An O atom (bonded to 2 Ga and 1 Zn; 3.64 Å from the defect) at an O vacancy (charge +2; the missing O was bonded to 1 In and 2 Zn; nearest metals Zn at 2.6 Å, Zn at 2.7 Å, In at 3.1 Å, Zn at 3.5 Å and Ga at 3.6 Å) in amorphous phase of InGaZnO4 (270 K/ps quench) was studied in r2SCAN (remark: not checked against measurements; a learned potential made the glass; includes a lasting rearrangement of the glass; without the cell's charged background, about 0.2 eV higher per unit of positive charge; with the core hole its sign may differ), where its initial-state O 1s core-level binding energy shift relative to the O average in the defect-free film equals 0.64 eV and its initial-state contribution to the O 1s binding energy shift, referenced to the same atom with no defect present equals 0.43 eV.